hexagonal Mo2WN in #194 by DFT (PBEsol) → density 12.51 g/cm³, average nearest-neighbour interatomic distance 2.292 angstrom, lattice parameter a 2.845 angstrom, c-axis length 14.77 angstrom, avg. NN distance at the W site (12 neighbors) 2.864 angstrom
tetragonal FeIr6Al in #123, FM configuration by vdW-DF-cx (remark: doubtful) → magnetic moment per atom 0.3 μ_B/atom
orthorhombic Fe7Ni in #47, under biaxial strain of -2.25% in the (001) plane, other dimensions fixed by hybrid DFT (HSE06) → magnetic moment per atom 2.6 μ_B/atom
tetragonal TiAgSi2 in #129 by DFT (r2SCAN) → single-crystal elastic constant C33 179.4 GPa, single-crystal elastic constant C44 74.90 GPa, isotropic Poisson ratio (VRH) 0.267, aggregate compressional wave velocity VP 6.194 km s⁻¹, transverse wave speed cT in a polycrystalline solid 3.491 km s⁻¹, elastic Debye temperature θD 466.2 K
TiVIr6 in P-6m2 by DFT (PBEsol) → calculated band-gap energy 0.0 eV
tetragonal TaNb2Si2 in #127, +1.6% (110) biaxial strain by TM → density of states N(E) averaged over approximately EF ± 0.2 eV 0.613 states/eV per atom
rhombohedral HfTa2NbC3 in #160 by OFR2 (remark: doubtful: it includes the strain energy of another functional's geometry) → ΔHf -0.7 eV atom⁻¹
orthorhombic CrRhNi2 in #22, +2.4% (001) biaxial strain by PBEsol+DMFT → highest long-lived on-site d-electron moment in the paramagnetic (PM) phase 1.964 Bohr magnetons, largest instantaneous d-electron local moment 2.821 Bohr magnetons, effective mass enhancement 2.685